Calculated properties

With r2SCAN molecular dynamics, we obtain for the recoil ejection of Cl from the surface of initially clean Ge(100)-p(2×2) (asymmetric dimers) with 4.7 Cl/nm² added (Cl knocked outward at 0° to the surface normal, no atom higher, 1 Cl-Ge bond to the substrate, 1.28 nm² supercell at 0 K) (remark: not checked against measurements) an outward kinetic energy of escaped chlorine (estimated, 4.054 eV recoil) of 0.11 eV and an outward kinetic energy of escaped chlorine (estimated, 5.256 eV recoil) of 1.46 eV.

Calculations on the recoil ejection of Cl from the surface of initially bare cubic TaN(100), then modified (N replaced by 3 Cl: 1.3 per nm²) (Cl knocked outward at 0° to the surface normal, no atom higher, 1 Cl-Ta bond to the substrate, 0.77 nm² supercell at 0 K) with r2SCAN molecular dynamics (remark: not checked against measurements; the fragment may still share charge with the slab where its flight was stopped; r2SCAN probably overstates the slab's magnetism) yield an outward kinetic energy of escaped chlorine (estimated, 4.697 eV recoil) of 0.15 eV.